First-principles data

1. Pt2InS3 (space group P-3m1): r2SCAN meta-GGA absorption of a small sphere in water (400 to 700 nm) 14 μm²/μm³, absorption of a small sphere in water (700 to 1350 nm) 9.9 μm²/μm³
2. hexagonal TiAuIn (space group P6_3/mmc): r2SCAN meta-GGA colour CIELAB (L*) 72, colour CIELAB (a*) 1, colour CIELAB (b*) -1, colour CIELAB (C*) 1
3. triclinic CuWO4 (space group P-1): r2SCAN meta-GGA elastic constant (C44) 41.6 GPa, elastic constant (C55) 16.2 GPa, elastic constant (C66) 37.8 GPa, elastic constant (C14) -5.5 GPa, elastic constant (C15) -3.7 GPa, elastic constant (C16) -20.3 GPa
4. cubic MnIr3 (space group Pm-3m): r2SCAN meta-GGA volume 13.9 Å³ per atom
5. Sc3MoMn8 (space group P1): r2SCAN meta-GGA states at the Fermi level per eV per atom of its element (Sc 3d) 0.77, states at the Fermi level per eV per atom of its element (Mo 4d) 1.05, states at the Fermi level per eV per atom of its element (Mn 3d) 0.51
6. cubic Fr2NaNdBr6 (space group Fm-3m): r2SCAN+rVV10 formation energy -2.07 eV per atom
7. RbIrF5 (space group C2/c): r2SCAN meta-GGA mean spins with what they induce (Ir) 1 μB
8. Sr2Rh5Sn4 (space group Fmmm): r2SCAN meta-GGA interband ε2 (3 eV) 8.0, interband ε2 (5 eV) 5.9
9. Pd5AgAu4 (space group P4/mmm): r2SCAN meta-GGA elastic constant (C11) 221 GPa, elastic constant (C12) 115 GPa, elastic constant (C13) 151 GPa, elastic constant (C33) 195 GPa, elastic constant (C44) 67.7 GPa, elastic constant (C66) 30.0 GPa
10. CsOsOBr4 (space group C2/m): r2SCAN+rVV10 volume 27.4 Å³ per atom
11. monoclinic C5H9N5S (space group P2_1/c): r2SCAN+rVV10 electron density of states mass 2.6 m_e, effective density of conduction states at 300 K 1.1e+20 per cm³, distance to the next conduction band 0.00 eV, hole mass 5.3 m_e, hole density of states mass 8.4 m_e, effective density of valence states at 300 K 6.1e+20 per cm³
12. tetragonal LaRu2SnP (space group P4/nmm), 99Ru Mössbauer effect: r2SCAN meta-GGA mean isomer shift against Ru metal -0.37 mm/s
13. monoclinic ScSb2S4Br (space group C2/m), 121Sb Mössbauer effect: r2SCAN+rVV10 mean isomer shift against InSb -6.08 mm/s
14. tetragonal Sc3PtGa2 (space group P4/mmm): r2SCAN meta-GGA formation energy -0.87 eV per atom
15. monoclinic Ba2InGe2 (space group C2/m): r2SCAN meta-GGA reflectance (450 nm) 43 %, reflectance (550 nm) 44 %, reflectance (633 nm) 41 %, reflectance (650 nm) 41 %
16. orthorhombic MgRu6Si5 (space group Immm): r2SCAN meta-GGA width of hyperbolic range 0.00 eV, mean interband ε2 from 800 to 2500 nm 7.5